DFT results

## SnHfV2S8 in P2/m, constrained to the SnHfNb2S8 lattice
BEEF-vdW results
net moment: 0.15 μB per atom

## C in Fd-3m, +2.4% uniaxial strain parallel to [111]
PBEsol results
lowest optical phonon at the zone centre (negative if imaginary): 1238 cm⁻¹
mean lattice thermal conductivity at 300 K: 2086 W/(m K)
lattice thermal conductivity across the c axis at 300 K: 2117 W/(m K)
lattice thermal conductivity along the c axis at 300 K: 2022 W/(m K)
mean lattice thermal conductivity at 300 K with a single isotope of each element: 2887 W/(m K)
measured: unstrained C (diamond, Fd-3m): thermal conductivity 2000 W/(m K), thermal conductivity 2000 W/(m K) (293 K)